## Ca7TaSi4O17F in Pc
r²SCAN+U ΔSCF, scaled to measurement results
estimated energy of Ce³⁺'s lowest 4f-5d absorption: 3.36 eV

## ZrZn2Ga in P4/mmm, (112) surface
r2SCAN results
surface energy: 1.74 J/m²

## Fe6AlSn(1 1 0) surface in P4/mmm
r2SCAN results
surface energy: 1.86 J/m²

## Fe2Co3Si in P-3m1
r2SCAN results
volume: 11.2 Å³ per atom

## FeSb3O7 in P21
r²SCAN+rVV10 results
volume: 12.9 Å³ per atom

## perovskite lanthanum scandium oxide
DD-r²SCANH with spin-orbit coupling results
excess of the least direct gap over the band gap by DD-r2SCANH: 0.00 eV

## Sc3S in Cmcm
r2SCAN results
volume: 20.0 Å³ per atom

## AgMg2InTe4 in I-42m, Cu substituting for In (Cu_In)
r²SCAN+rVV10, against HSE06's band edges results
defect's donor level, below the conduction-band bottom: 1.87 eV
defect's deepest level, from the nearer band edge: 0.63 eV
peak of the defect's emission: 0.50 eV
defect's classical barrier to capture: 0.48 eV

## TiTaN in P3m1
r2SCAN results
density: 10.52 g/cm³
energy above competing phases: 42 meV/atom
cohesive energy: 7.08 eV/atom
states at Fermi level: 0.26 per eV per atom

## wurtzstannite CZGeS
r2SCAN results
density: 4.41 g/cm³
energy above competing phases: 6 meV/atom
cohesive energy: 3.68 eV/atom
lab value: density = 4.37 g/cm³ (orthorhombic wurtz-stannite, observed)

## TlBiO2(0 1 0) surface in C2/c
r²SCAN+rVV10 results
semilocal electron affinity: 3.17 eV
semilocal ionisation energy: 4.70 eV

## NiAs-type CuSn in P63/mmc, (11-21) surface
r2SCAN results
surface energy: 0.90 J/m²

## cadmium gallium oxide spinel
r²SCAN+rVV10 results
density: 6.62 g/cm³
energy above competing phases: -10 meV/atom
cohesive energy: 4.60 eV/atom
lab value: density = 6.62 g/cm³ (spinel, X-ray density)

## IrGe(0 1 1) surface in Pnma
RPBE results
adsorption energy of H by RPBE: -0.36 eV
adsorption energy of CO by RPBE: -1.21 eV
adsorption energy of H less that of CO by RPBE: 0.85 eV

## Ca2ZrO4 in Pbca
HSE06 results
calculated least direct gap: 5.66 eV

## ordered inverse spinel dimagnesium titanate
the study of doping limits (r²SCAN, against HSE06's band edges) results
n-type doping limit below the conduction-band bottom: 0.13 eV
p-type doping limit above the valence-band top: 2.19 eV